With r2SCAN on r2SCAN+rVV10 geometries, we obtain for one Ar atom in H-free amorphous silicon oxycarbide with 9 at.% C (Si42C10O64 model) (remark: not checked against measurements; the glass is a bond-switching model; in some cells the top is approximate, as no saddle converged) a median Ea for permeation (highest transition state on the easiest route through the glass vs. the free gas, n = 5 cells) of 1.12 eV and a migration barrier from the lowest-energy site to the highest saddle point on the most favorable path through the glass, median across 5 simulation cells of 1.21 eV.
With rev-vdW-DF2 on r2SCAN+rVV10 geometries, we obtain for one He atom in amorphous AlN (remark: not checked against measurements; a learned potential made the glass; in some cells counted from a lower form of the glass) a median Ea for permeation (highest transition state on the easiest route through the glass vs. the free gas, n = 5 cells) of 2.47 eV and a migration barrier from the lowest-energy site to the highest saddle point on the most favorable path through the glass, median across 5 simulation cells of 1.88 eV.
Calculations on one Kr atom in a-SiC:H (42 at.% H, Si40C44H60) with r2SCAN+rVV10 (remark: not checked against measurements; the glass is a bond-switching model) yield a median Ea for permeation (highest transition state on the easiest route through the glass vs. the free gas, n = 5 cells) of 2.79 eV, a zero-point-corrected permeation barrier (maximum along the most favorable pathway through the glass, referenced to the isolated gas-phase species, median of 5 simulation cells) of 2.81 eV, a migration barrier from the lowest-energy site to the highest saddle point on the most favorable path through the glass, median across 5 simulation cells of 2.49 eV and a diffusion activation barrier ED with zero-point vibrational energy (deepest well to the highest point on the easiest path through the amorphous matrix, median for 5 cells) of 2.50 eV.
Calculations on one N2 molecule in Si32P4O74 model of phosphosilicate glass with one phosphorus atom per eight silicon atoms (bottleneck geometry for a single cell: centre to nearest atom of the empty glass 2.15 Å, ring composition 9 Si, 1 P and 10 O, shortest guest–glass separation N···O 2.56 Å) with r2SCAN on r2SCAN+rVV10 geometries (remark: not checked against measurements; the glass is a bond-switching model) yield a permeation energy barrier ΔE_perm (top of the easiest pathway through the glass, with the free gas as zero) of 1.07 eV and an ETS − E_min for diffusion (TS: highest point of the easiest path through the glass, min: lowest-energy site) of 1.02 eV.
Calculations on one He atom in Si4O5N2 glass (bottleneck geometry for a single cell: centre to nearest atom of the empty glass 1.94 Å, ring composition 7 Si, 1 N and 6 O, shortest guest–glass separation He···O 2.20 Å) with PBE0-D3(BJ) on r2SCAN+rVV10 geometries (remark: not checked against measurements; a learned potential made the glass) yield a permeation energy barrier ΔE_perm (top of the easiest pathway through the glass, with the free gas as zero) of 0.57 eV and an ETS − E_min for diffusion (TS: highest point of the easiest path through the glass, min: lowest-energy site) of 0.61 eV.
With r2SCAN+rVV10, we obtain for one N2 molecule in porous methylated silica glass (SiCOH) containing two CH3 groups per three Si (modeled by Si27C18O45H54) (in the limiting constriction of one cell, whose centre lies 2.82 Å from the nearest atom of the undistorted network, shortest contact 2.87 Å for N···H) (remark: not checked against measurements; the glass is a bond-switching model; a lower path may be missing; the top is approximate, as no saddle converged) a permeation energy barrier ΔE_perm (top of the easiest pathway through the glass, with the free gas as zero) of -0.12 eV, an ETS − E_min for diffusion (TS: highest point of the easiest path through the glass, min: lowest-energy site) of 0.08 eV and a ΔE_ZPE for the barrier to permeation of 0.01 eV.
Calculations on one Kr atom in amorphous hydrogenated silicon nitride (SiN:H) with 20 atomic percent hydrogen (simulation cell Si44N62H26) (at the bottleneck of one cell, in a ring of 9 Si and 9 N atoms, centered 1.71 Å from the nearest atom of the unperturbed glass, shortest contact Kr–H 2.30 Å) with rev-vdW-DF2 on r2SCAN+rVV10 geometries (remark: not checked against measurements; the glass is a bond-switching model) yield a permeation energy barrier ΔE_perm (top of the easiest pathway through the glass, with the free gas as zero) of 2.34 eV and an ETS − E_min for diffusion (TS: highest point of the easiest path through the glass, min: lowest-energy site) of 2.73 eV.
With PBE0-D3(BJ) on r2SCAN+rVV10 geometries, we obtain for one Ne atom in fluorosilicate glass (SiOF) with 7% F (modelled as Si36F8O68) (at one cell's bottleneck, in a ring of 11 Si and 11 O atoms, centred 2.17 Å from the nearest atom of the undisturbed glass, closest contact Ne to O 2.53 Å) (remark: not checked against measurements; the glass is a bond-switching model) a permeation energy barrier ΔE_perm (top of the easiest pathway through the glass, with the free gas as zero) of 0.30 eV and an ETS − E_min for diffusion (TS: highest point of the easiest path through the glass, min: lowest-energy site) of 0.38 eV.
Calculations on one Kr atom in amorphous HfSiO4 (at one cell's bottleneck, in a ring of 3 Hf, 4 Si and 7 O atoms, centred 1.94 Å from the nearest atom of the undisturbed glass, closest contact Kr to O 2.53 Å) with r2SCAN+rVV10 (remark: not checked against measurements; a learned potential made the glass; bonds of the glass change) yield a permeation energy barrier ΔE_perm (top of the easiest pathway through the glass, with the free gas as zero) of 2.66 eV, an ETS − E_min for diffusion (TS: highest point of the easiest path through the glass, min: lowest-energy site) of 2.44 eV and a ΔE_ZPE for the barrier to permeation of 0.02 eV.
With PBE0-D3(BJ) on r2SCAN+rVV10 geometries, we obtain for one H2 molecule in SiO2 glass with six Si atoms per OH group (represented by Si36O75H6) (at one supercell's bottleneck, ringed by 12 Si and 12 O atoms and centred 2.43 Å from the nearest atom of the empty host, with a closest H–O contact of 2.40 Å) (remark: not checked against measurements; the glass is a bond-switching model) a permeation energy barrier ΔE_perm (top of the easiest pathway through the glass, with the free gas as zero) of 0.04 eV and an ETS − E_min for diffusion (TS: highest point of the easiest path through the glass, min: lowest-energy site) of 0.20 eV.
With rev-vdW-DF2 on r2SCAN+rVV10 geometries, we obtain for one triplet O2 molecule in a-C:H with a hydrogen content of 36 at.% (simulation cell C96H54) (bottleneck of a single cell, C23 ring, center 1.54 Å from nearest unperturbed host atom, min. contact O–H 2.02 Å) (remark: not checked against measurements; the glass is a bond-switching model; the search can miss sites where the gas takes an electron or reacts; the top is approximate, as no saddle converged) a permeation energy barrier ΔE_perm (top of the easiest pathway through the glass, with the free gas as zero) of 1.27 eV and an ETS − E_min for diffusion (TS: highest point of the easiest path through the glass, min: lowest-energy site) of 1.34 eV.
Calculations on one CO2 molecule in a-SiCN:H with 39 at.% H (modeled as Si36N22C28H54) (site: bottleneck of one cell, ring atoms: 12 Si, 5 C, 7 N, center to nearest atom of undisturbed glass: 1.79 Å, closest contact: O–H 1.99 Å) with PBE0-D3(BJ) on r2SCAN+rVV10 geometries (remark: not checked against measurements; the glass is a bond-switching model; for the intact gas, which may also react with the glass) yield a permeation energy barrier ΔE_perm (top of the easiest pathway through the glass, with the free gas as zero) of 1.13 eV and an ETS − E_min for diffusion (TS: highest point of the easiest path through the glass, min: lowest-energy site) of 1.67 eV.